r2SCAN+rVV10 gives the reaction [C4H10O2Si]H* + HfCl4 → [C4H10O2Si]HfCl3* + HCl at a full inhibitor layer of butyltrihydroxysilane (bound by Si(nBu)(OH)3 + H* → SiC4H11O2* + H2O; 2.8 per nm²), less one molecule per cell, on a-SiO2 with an OH site density of 4.1 sites/nm² (lateral cell area: 1.45 nm²) (remark: one patch of a glass that a learned potential made; the slab has a lower form) a d_TS(H–Cl), reacting atoms of 1.39 angstrom, a d_TS(Hf–O), reacting atoms of 2.07 angstrom, a d_TS(O–H), reacting atoms of 1.48 angstrom and a d_TS(Hf–Cl), reacting atoms of 2.76 angstrom.
r2SCAN+rVV10 gives the reaction [C4H9O3P]H* + MoOCl4 → [C4H9O3P]MoOCl3* + HCl at a full inhibitor layer of butylphosphonic acid (bound by BuPO3H2 + OH* → PC4H10O3* + H2O; 5.4 per nm²), less one molecule per cell, on a-Al2O3 with an OH site density of 7.2 sites/nm² (lateral cell area: 1.11 nm²) (remark: one patch of a glass that a learned potential made; the reference layer relaxed to a lower form; the slab has a lower form) a d_TS(H–Cl), reacting atoms of 1.50 angstrom, a d_TS(Mo–O), reacting atoms of 2.01 angstrom, a d_TS(O–H), reacting atoms of 1.28 angstrom and a d_TS(Mo–Cl), reacting atoms of 2.81 angstrom.
r2SCAN+rVV10 gives the reaction O-H* + MoCl5 → O-MoCl4* + HCl at a full inhibitor layer of acetylacetone (enol) (bound by Hacac + OH* → C5H7O2* + H2O; 2.8 per nm²), less one molecule per cell, on Cu2O(100) with 5.6 bridging OH per nm² (a model of copper's native oxide) (1.43 nm² cell) (remark: an unconfirmed saddle) a d_TS(H–Cl), reacting atoms of 1.37 angstrom, a d_TS(Mo–O), reacting atoms of 2.00 angstrom, a d_TS(O–H), reacting atoms of 1.59 angstrom and a d_TS(Mo–Cl), reacting atoms of 2.67 angstrom.
r2SCAN+rVV10 gives the reaction O-H* + HfCl4 → O-HfCl3* + HCl at a full inhibitor layer of butanethiol (bound by BuSH + OH* → C4H9S* + H2O; 2.7 per nm²) on a-TiO2 with an OH site density of 4.1 sites/nm² (lateral cell area: 1.46 nm²) (remark: an unconfirmed saddle; one patch of a glass that a learned potential made) a d_TS(H–Cl), reacting atoms of 1.35 angstrom, a d_TS(Hf–O), reacting atoms of 2.08 angstrom, a d_TS(O–H), reacting atoms of 1.68 angstrom and a d_TS(Hf–Cl), reacting atoms of 3.08 angstrom.